Q: What does harmonic transition-state theory on rev-vdW-DF2 give for the reaction Rh(C2H4)(Cp)* → Rh(Cp)* + C2H4* on Al/Rh-terminated RhAl(110) (remark: this method missed its lab check on barriers; no saddle, as the path falls straight to the products)?
A: The log10 of the forward rate coefficient in s⁻¹ at 200 °C is 6.7, the log10 of the forward rate coefficient in s⁻¹ at 300 °C is 7.9, the log10 of the forward rate coefficient in s⁻¹ at 400 °C is 8.8 and the log10 of the reverse reaction rate per site in s⁻¹ at unit coverages and 300 °C is 2.7.

Task: estimate the PBEsol on HSE06 geometries result for a Sb atom occupying a Ga lattice site (Sb_Ga) in monoclinic IGZO (InGaZnO4) (space group P2/m) (Ga and Zn ordered in rows, charge +1, spin 1/2, about Cs symmetry, nucleus: In with 6 O at 2.15 to 2.27 Å, 3.78 Å from the atom with the most spin) (remark: this charge is never the stable one; the isotropic part lacks core polarization).
Answer: A_iso(¹¹⁵In) 96.6 MHz and ¹¹⁵In dipolar hyperfine coupling T (A∥ = A_iso + 2T) 2.12 MHz

Task: estimate the r2SCAN+rVV10//rev-vdW-DF2 result for SiH2OCH(CH2N(CH3)2)(CH3)* → dmap* + SiH2* on Ni-terminated δ-Ni2Si(100) (b < a < c) (dmap: 1-dimethylamino-2-propoxide) (remark: not checked against measurements).
Answer: energy of reaction with all species adsorbed separately 0.36 eV

Task: estimate the PBE0-D3(BJ)//ωB97X-D3(BJ) result for gaseous [CuF]2 (name: copper monofluoride dimer) (remark: not checked against measurements).
Answer: adiabatic ionization energy 8.34 eV, E(neutral) − E(anion) with both at the neutral equilibrium geometry 2.03 eV, AEA 2.17 eV and first VDE of the corresponding monoanion 2.40 eV